ordered Hf₀.₂₅Zr₀.₅Ti₀.₂₅O₂ (P4̄2m), +1% biaxial strain in the (100) plane, other dimensions held; DFT (PBEsol); total (electronic + ionic) dielectric constant: 32
MgOCl (C2/m); HSE06+D3; average volume per atom: 16 Å³ per atom
ordered Ba₀.₅Sr₁.₅Pd₂Ag (C2); vdW-DF-cx; average DOS within approximately ±0.4 eV of the Fermi level: 0.388 states/eV per atom
Br₂I₂MnPb (C2/m); r²SCAN+D3(BJ) (remark: doubtful); electron band mass: 1.34 m_e
SZn (R3m), +1.5% biaxial strain in the (0001) plane; r²SCAN+D3(BJ)-ATM; strain energy E_s: 4.375 meV/atom; ⟨σ_∥⟩ (tension positive): 2.363 GPa
Cd₃MnSe₄ (R3m); r²SCAN+rVV10 (remark: not the ground state); hole effective mass (harmonic mean over directions): 0.288 m_e; largest local spin magnetic moment μ_spin: 4.491 μ_B
Al₂Au₃PdZr₂ (P3m1); r²SCAN+SOC; average volume per atom: 18 Å³ per atom
AgCu₂Ni (P2/m); MS0 (remark: doubtful: it includes the strain energy of another functional's geometry); ΔH_f: 0.2 eV per atom
ordered In₀.₅Ga₀.₂₅Al₀.₂₅Sb (Pmm2); DFT (PBEsol) (remark: without LO-TO splitting); highest phonon wavenumber at q = 0 (without LO–TO splitting): 309 cm⁻¹
ordered ZnAl₀.₅Ga₁.₅O₄ (R3̄m); G0W0+BSE; refractive index at λ = 589 nm from the Bethe–Salpeter equation: 1.900
Ge₂SiTi₆ (P6̄2m); MACE-MPA-0 (machine-learned potential); c44: 107.7 GPa; VRH Poisson's ratio: 0.275; polycrystalline longitudinal sound velocity: 6.969 km/s; polycrystalline transverse sound velocity: 3.882 km/s; Debye temperature (elastic): 511.1 K
CCdHf₂ (R3̄m); DFT (PBEsol); lowest Γ-point phonon frequency excluding acoustic modes (imaginary reported as negative): 76.74 cm⁻¹